Computed values

orthorhombic Tl5CrBr8 (Cmmm, no. 65) by r2SCAN+U+rVV10 → electron effective mass along a 14 mₑ